| Crystal | Space group | Case | Theory | Remark | Result |
|---|---|---|---|---|---|
| monoclinic Sr$_{2}$ZnWO$_{6}$ | - | La substituting for Sr (LaSr) | r2SCAN with HSE06 band edges | further charges may be stable; The perfect crystal gains by a distortion that a defect or a carrier set off in another calculation, so it is probably unstable at 0 K, and these numbers are for the undistorted form | ZPL energy for hole capture by the 0 charge state 3.72 eV; structural relaxation energy after a defect of charge 0 captures a hole 0.89 eV; average phonon energy ⟨ħω⟩ for hole trapping at a defect of charge 0 76 meV; lower limit on the Huang–Rhys factor for hole capture by a center of charge 0 11.6; classical energy barrier for hole capture by multiphonon emission at charge 0 2.26 eV; photoluminescence peak energy for radiative recombination of a valence-band hole with the defect in charge state 0 2.83 eV |
| LaAlH$_{6}$ | R$\bar{3}$m | (10$\bar{1}$0) face, terminated by H over 2 H and LaAl, from the bulk band edges | r2SCAN | - | electron affinity (EA) 3.1 eV |
| TaNb$_{4}$Se$_{2}$S$_{2}$ | C2/m | (100) face, terminated by S over Nb | r2SCAN | - | surface energy 0.9 J/m² |
| KU$_{2}$Se$_{6}$ | Immm | (011) face, terminated by a half layer of K over Se | r2SCAN+rVV10 | - | work function 5.0 eV |
| fluorite CaF$_{2}$ | - | pair made of a F self-interstitial and Na substituting for Ca (F$_\text{i}$–Na$_\text{Ca}$) | PBE0 | - | E$_{b}$ (isolated defects minus complex) for Na$_\text{Ca}^{×}$ + F$_\text{i}^{×}$ ⇌ (Na$_\text{Ca}$-F$_\text{i}$)$^{×}$ 0.49 eV; E$_{b}$ (isolated defects minus complex) for Na$_\text{Ca}$′ + F$_\text{i}^{×}$ ⇌ (Na$_\text{Ca}$-F$_\text{i}$)′ 0.22 eV; E$_{b}$ (isolated defects minus complex) for Na$_\text{Ca}$′ + F$_\text{i}$′ ⇌ (Na$_\text{Ca}$-F$_\text{i}$)′′ -0.38 eV |
| PrOBr | P4/nmm | Tb on Pr's site, in the growth that favours it most | r2SCAN+rVV10 with HSE06 band edges | - | defect formation energy at mid-gap 0.18 eV |
| MoOF | P3m1 | - | r2SCAN+U+rVV10 | - | M$_{tot}$ (monolayer) 3 μB per formula unit; monolayer thickness excluding van der Waals radii 1.87 Å; monolayer strain on release from the crystal -0.5 %; interlayer spacing in the crystal 3.98 Å; shortest distance between atoms in adjacent layers 2.89 Å |
| double perovskite Sr$_{2}$InNbO$_{6}$ | P2$_{1}$/c | In antisite on the Sr site (InSr) | r2SCAN with HSE06 band edges | - | (−/+) charge transition level above the VBM 3.55 eV; (−/+) charge transition level below the CBM 1.73 eV |
| monoclinic HfO2 | P21/c | Ba on Hf's site next to Nb on Hf's site | PBE0 | the host may rearrange around Ba_Hf–Nb_Hf(+1) | (−/+) charge transition level above the VBM 1.77 eV |
| Cu$_{2}$CdSiTe$_{2}$Se$_{2}$ | Fmm2 | (010) face, terminated by a half layer of Cu over Te, from the bulk band edges | r2SCAN+rVV10 | - | electron affinity (EA) 4.5 eV |
| Cr$_{0.25}$Bi$_{1.75}$S$_{3}$ | P1 | configurationally random alloy | HSE06 | The cell didn't keep the structure that is given, since its atoms moved up to 1.4 Å from their sites, so its values are those of a distorted form | calculated electronic band gap 1.7 eV |
| Ag$_{2}$CuF$_{4}$ | Cmmm | (111) face, terminated by a half layer of Ag over F, from the bulk band edges | r2SCAN | - | valence band maximum below the vacuum level 6.3 eV |